Calculated properties

- Cu-In compound Cu₃In₂ [No. 164], (0001) surface plane, 5.4 Å slab: SevenNet-0 (machine-learned potential) surface energy 0.46 J/m²
- CaNiSb2 [P4/nmm], (100) surface, 8.6 Å film: r2SCAN+rVV10 surface energy 0.79 J/m²
- vanadium tungsten silicide (VW₄Si₃) [No. 140], (101) surface plane, 4.3 Å slab: HSE (remark: doubtful: it includes the strain energy of another functional's geometry) surface energy 2.36 J/m²
- (100) Rb₂CaCl₂I₂ surface [No. 139], 10.6 Å slab: optB88-vdW (remark: doubtful: it includes the strain energy of another functional's geometry) surface energy 0.31 J/m²